Calculated properties

Formula, Symmetry, System, Method, Remark, Result
AgO, P42/mmc, "(001) biaxial strain, ε = -0.75%", PBEsol, -, out-of-plane strain normal to (001) 0.798 %
Nb2WTiO8, Pm, "(001) biaxial strain, ε = -0.8%", MACE-MPA-0 (machine-learned potential), -, E_strained − E_unstrained 0.799 meV/atom; mean biaxial stress (tension positive) -1.339 GPa
LaSi2TaO8, I-4m2, at p = 7.5 GPa, PBEsol, -, lattice constant a 6.769 Å; unit cell dimension c 5.933 Å; mass per unit volume 6.157 g cm⁻³; ⟨d_NN⟩ 1.725 Å; shortest Ta nearest-neighbour distance 2.102 Å; longest Ta–X distance (X = first-shell neighbor) 2.142 Å
YInAlN3, P3m1, -, PBE, -, volume 12.1 A^3/atom
Cu3Au-type Pt3Zn, -, -, r²SCAN, -, density of electronic states g(E) within roughly 0.2 eV on either side of the Fermi level 0.829 states/eV per atom; Fermi velocity averaged over the Fermi surface 4.658 10⁵ m/s
PtPd2NiSi4, Pm, -, PBE, -, lattice constant a 5.519 Å; b lattice parameter 3.503 Å; unit cell dimension c 5.984 Å; mass per unit volume 8.309 g cm⁻³; ⟨d_NN⟩ 2.395 Å; conventional unit-cell parameter β 90.27 °
Sc2LuAlO6, P-6m2, at p = 16 GPa, HSE06, -, calculated bandgap energy 5.36 eV
TiMoN2, P63/mmc, "(0001) biaxial strain, ε = -1%", PET-OMat-S (machine-learned potential), -, volume 9.7 A^3/atom
Na4FeO3, Cc, spins ferromagnetic, HSE06, -, maximum atom-resolved spin moment 3.574 μB
YSc3Al2N6, Cm, -, PBE, -, calculated bandgap energy 0.61 eV
LuNiP, F-43m, -, PBEsol, -, lowest Γ-point phonon frequency excluding acoustic modes (imaginary reported as negative) 216.5 cm-1; optical birefringence (extraordinary minus ordinary) 0.000
ordered In0.5Ga0.5P, P3m1, "(0001) biaxial strain, ε = +2.4%", PBEsol, -, volume 23.5 A^3/atom
K6Si2O7, P21/c, +4.5% biaxial strain in the (100) plane, vdW-DF2, -, calculated bandgap energy 3.22 eV
WReS2Se2, P-6m2, -, rSCAN, -, calculated bandgap energy 0.00 eV
ordered Ge0.5Si2Sn0.5C2, R3m, "(0001) biaxial strain, ε = +1.6%", revPBE+D3(BJ), doubtful, E_strained − E_unstrained 7.159 meV/atom
nevskite (BiSe), -, "(0001) biaxial strain, ε = +1.6%", GFN1-xTB (tight binding), -, E_strained − E_unstrained 3.004 meV/atom; mean biaxial stress (tension positive) 1.124 GPa